Task: estimate the r2SCAN+U result for VY$_3$O$_6$ (Ia$\bar{3}$).
Answer: mass density 5.00 g/cc and formation energy ΔE$_{cp}$ relative to the most competing phases 96 meV/atom

Q: What does r2SCAN+U give for FeCu$_8$Y$_3$Sr$_6$O$_{22}$ (Pmm2)?
A: The mass density is 5.78 g/cc, the formation energy ΔE$_{cp}$ relative to the most competing phases is 41 meV/atom and the DOS at the Fermi level is 0.24 per eV per atom.

Task: estimate the r²SCAN result for Ta$_9$O$_{25}$P (I$\bar{4}$).
Answer: mass density 7.32 g/cc, formation energy ΔE$_{cp}$ relative to the most competing phases -10 meV/atom and E$_{coh}$ 7.22 eV/atom

Q: What does r²SCAN give for SnVTiC (P$\bar{3}$m1)?
A: The mass density is 6.73 g/cc, the formation energy ΔE$_{cp}$ relative to the most competing phases is 22 meV/atom, the E$_{coh}$ is 5.65 eV/atom and the DOS at the Fermi level is 0.46 per eV per atom.

Q: What does r2SCAN+rVV10 give for ordered In$_{1.5}$Ga$_{0.5}$O$_3$ (R$\bar{3}$)?
A: The mass density is 7.00 g/cc, the formation energy ΔE$_{cp}$ relative to the most competing phases is 18 meV/atom and the E$_{coh}$ is 4.76 eV/atom.

Q: What does GGA-PBEsol give for Ti3NbIn2N2 (P3m1)?
A: The mass density is 7.17 g/cc, the formation energy ΔE$_{cp}$ relative to the most competing phases is 17 meV/atom and the DOS at the Fermi level is 0.58 per eV per atom.

Task: estimate the r²SCAN result for CdSb4O9 (P2/c).
Answer: mass density 6.46 g/cc, formation energy ΔE$_{cp}$ relative to the most competing phases 101 meV/atom and E$_{coh}$ 4.03 eV/atom

Q: What does r²SCAN give for Hf$_2$Cd$_3$O$_7$ (Cmc2$_1$)?
A: The mass density is 8.64 g/cc, the formation energy ΔE$_{cp}$ relative to the most competing phases is 32 meV/atom and the E$_{coh}$ is 5.48 eV/atom.

Q: What does r²SCAN give for Mo$_2$Tl$_3$LiO$_8$ (P6$_3$mc)?
A: The mass density is 6.33 g/cc, the formation energy ΔE$_{cp}$ relative to the most competing phases is -5 meV/atom and the E$_{coh}$ is 4.83 eV/atom.

Task: estimate the rev-vdW-DF2 result for chalcopyrite MgSnAs2 (I-42d).
Answer: mass density 4.33 g/cc and formation energy ΔE$_{cp}$ relative to the most competing phases 4 meV/atom

Q: What does r2SCAN+rVV10 give for BiSc3Te2 (R-3m)?
A: The mass density is 6.40 g/cc, the formation energy ΔE$_{cp}$ relative to the most competing phases is 4 meV/atom, the E$_{coh}$ is 4.57 eV/atom and the DOS at the Fermi level is 0.45 per eV per atom.

Task: estimate the rev-vdW-DF2 result for NdPr$_2$Si$_2$ (P4/mbm).
Answer: mass density 6.09 g/cc, formation energy ΔE$_{cp}$ relative to the most competing phases -3 meV/atom and DOS at the Fermi level 1.16 per eV per atom

Q: What does r²SCAN give for Zn$_3$K$_2$O$_4$ (C2/c)?
A: The mass density is 4.31 g/cc, the formation energy ΔE$_{cp}$ relative to the most competing phases is -17 meV/atom and the E$_{coh}$ is 3.53 eV/atom.

Q: What does r²SCAN give for AgBSe$_2$ (I$\bar{4}$2d)?
A: The mass density is 6.01 g/cc, the formation energy ΔE$_{cp}$ relative to the most competing phases is 54 meV/atom and the E$_{coh}$ is 3.65 eV/atom.

Q: What does r²SCAN give for Li3Pd4Sb (I4/mmm)?
A: The mass density is 8.19 g/cc, the formation energy ΔE$_{cp}$ relative to the most competing phases is 7 meV/atom, the E$_{coh}$ is 3.49 eV/atom and the DOS at the Fermi level is 0.28 per eV per atom.

Task: estimate the r²SCAN result for ordered Ge$_{0.125}$Si$_{0.875}$O$_2$ (Immm).
Answer: mass density 4.56 g/cc, formation energy ΔE$_{cp}$ relative to the most competing phases 136 meV/atom and E$_{coh}$ 6.15 eV/atom

Task: estimate the r²SCAN result for LiBC (P6$_3$/mmc).
Answer: mass density 2.17 g/cc, formation energy ΔE$_{cp}$ relative to the most competing phases -87 meV/atom and E$_{coh}$ 5.58 eV/atom

As measured, ThOSe (P4/nmm) has a density of 9.61 g/cm³ (PbFCl type, directly measured density).
Task: estimate the r2SCAN+rVV10 result for ThOSe (P4/nmm).
Answer: mass density 9.52 g/cc, formation energy ΔE$_{cp}$ relative to the most competing phases -109 meV/atom and E$_{coh}$ 7.24 eV/atom

Q: What does r2SCAN+rVV10 give for ordered Mg$_{0.75}$Zn$_{0.25}$Te (P$\bar{4}$3m)?
A: The mass density is 4.20 g/cc, the formation energy ΔE$_{cp}$ relative to the most competing phases is 15 meV/atom and the E$_{coh}$ is 3.02 eV/atom.

Q: What does r²SCAN give for Au$_3$Pd$_2$Y$_3$ (P$\bar{6}$2m)?
A: The mass density is 10.46 g/cc, the formation energy ΔE$_{cp}$ relative to the most competing phases is 14 meV/atom, the E$_{coh}$ is 4.77 eV/atom and the DOS at the Fermi level is 0.62 per eV per atom.

Measurements on LaTe3 (Cmcm) find a density of 6.88 g/cm³ (orthorhombic (pseudotetragonal)).
Task: estimate the optB86b-vdW result for LaTe$_3$ (Cmcm).
Answer: mass density 6.76 g/cc, formation energy ΔE$_{cp}$ relative to the most competing phases -11 meV/atom and DOS at the Fermi level 0.24 per eV per atom

Task: estimate the r²SCAN result for Y3AsSe2 (Immm).
Answer: mass density 5.71 g/cc, formation energy ΔE$_{cp}$ relative to the most competing phases -1 meV/atom, E$_{coh}$ 5.38 eV/atom and DOS at the Fermi level 0.39 per eV per atom

Task: estimate the r2SCAN+U result for V2O4F (Cc).
Answer: mass density 3.09 g/cc and formation energy ΔE$_{cp}$ relative to the most competing phases 61 meV/atom

Task: estimate the optB86b-vdW result for alpha-AuSe (C2/m).
Answer: mass density 9.71 g/cc, formation energy ΔE$_{cp}$ relative to the most competing phases -21 meV/atom and DOS at the Fermi level 0.14 per eV per atom